DFT results

Compound  Space group  Case  Theory  Mean outward displacement of first-shell atoms from the defect site [Å]  Largest displacement of a host atom [Å]
monoclinic NaO6RuSr2  P21/c, No. 14  neutral Ru-site vacancy (V_{Ru}), 40-site supercell  r2SCAN  0.095  0.560
tetragonal Si2VZr2  P4/mbm, No. 127  neutral Zr-site vacancy (v_{Zr}), 30-site supercell  r2SCAN  -0.074  0.145
tetragonal AuCu9Pt2  P4/mmm, No. 123  neutral Cu-site vacancy (V_{Cu}) (site 2 of 4), 48-site supercell  r2SCAN  -0.028  0.042
YNb2Pd9  I4/mmm  neutral Pd vacancy (site 4 of 4), 24-atom cell  r2SCAN  -0.038  0.135
trigonal Hf2S4Se6Sn3  P3m1, No. 156  neutral Hf-site vacancy (V_{Hf}) (next to 6 S), 45-site supercell  r2SCAN+D3(BJ)  0.329  0.970
Zr2VAl3  R-3m  neutral V vacancy, 24-atom cell  r2SCAN  -0.008  0.073
cubic AlCuIrTi  F-43m, No. 216  neutral Cu-on-Al antisite defect (Cu_{Al}), 32-site supercell  r2SCAN  0.015  0.050
RuIn2BiO8  Cmmm  neutral Ru-on-In antisite, 24-atom cell  r2SCAN  -0.163  0.195
Nb2W2Ge3Si5  Pmm2  neutral Ge vacancy (site 3 of 3), 24-atom cell  r2SCAN  -0.015  0.109
tetragonal GaMn2Zn  P4/mmm, No. 123  neutral Ga-on-Mn antisite defect (Ga_{Mn}), 32-site supercell  r2SCAN  0.008  0.074
Ti4MoCu3  P4/mmm  neutral Mo vacancy, 32-atom cell  r2SCAN  -0.026  0.107
Ga3B3NAs5  P2  neutral B vacancy (next to 4 As), 24-atom cell  r2SCAN  -0.009  0.204
trigonal CNb10Si6  P-31m, No. 162  neutral Nb-site vacancy (V_{Nb}) (site 2 of 3), 34-site supercell  r2SCAN  -0.100  0.124
monoclinic BaCaSe4Sr2  P2/m, No. 10  neutral Se-site vacancy (V_{Se}) (next to 2 Ba, 1 Ca and 3 Sr), 32-site supercell  r2SCAN  -0.023  0.092
trigonal C6NbSi3Ti2  P3m1, No. 156  neutral Nb-site vacancy (V_{Nb}), 48-site supercell  r2SCAN  0.053  0.133
trigonal Ba3MnO9Ti2  P-3m1, No. 164  neutral Ba-site vacancy (V_{Ba}) (site 2 of 2), 30-site supercell  r2SCAN  0.007  0.282
monoclinic InPt3  C2/m, No. 12  neutral Pt-site vacancy (V_{Pt}) (site 3 of 3), 32-site supercell  r2SCAN  -0.041  0.106
monoclinic C2SiZr4  P21/m, No. 11  neutral Si-on-C antisite defect (Si_{C}), 28-site supercell  r2SCAN  0.175  0.263
Sc4RhPt2Pd  R-3m  neutral Sc-on-Pd antisite, 32-atom cell  r2SCAN  0.110  0.110
monoclinic C5HfZr4  C2/m, No. 12  neutral Zr-site vacancy (V_{Zr}) (site 2 of 2), 30-site supercell  r2SCAN  0.144  0.147
tetragonal CoLaSb2  P4/nmm, No. 129  neutral Sb-site vacancy (V_{Sb}) (8-fold site), 32-site supercell  r2SCAN  -0.010  0.042
Ti6NO2  P-31m  neutral O vacancy, 27-atom cell  r2SCAN  0.035  0.044
TaZnAl2  P4/mmm  neutral Ta-on-Zn antisite, 32-atom cell  r2SCAN  0.000  0.037
rhombohedral AlBiMg2O6  R3, No. 146  neutral Bi-site vacancy (V_{Bi}), 40-site supercell  r2SCAN  0.182  0.268
NaInGe2O6  C2/c  neutral Ge vacancy, 40-atom cell  HSE06  -0.509  2.222
Sc3Ge4  Cmcm  neutral Sc vacancy (7-fold site), 42-atom cell  r2SCAN  -0.139  0.406
Pb5SnTe6  P2/m  neutral Pb-on-Te antisite (site 4 of 4), 24-atom cell  r2SCAN  -0.063  0.095
tetragonal AuMoZr2  P4/mmm, No. 123  neutral Mo-on-Zr antisite defect (Mo_{Zr}), 32-site supercell  r2SCAN  -0.047  0.073
tetragonal MgPt2W  P4/mmm, No. 123  neutral Pt-site vacancy (V_{Pt}), 32-site supercell  r2SCAN  -0.042  0.097
orthorhombic IrRh  Pmmn, No. 59  neutral Rh-site vacancy (V_{Rh}), 32-site supercell  r2SCAN  -0.026  0.045
monoclinic Ge3Mo2  C2/m, No. 12  neutral Ge-site vacancy (V_{Ge}) (site 3 of 3), 30-site supercell  r2SCAN  0.098  0.259
hexagonal CdS2SeZn2  P63mc, No. 186  neutral Se-site vacancy (V_{Se}), 48-site supercell  HSE06  -0.237  0.917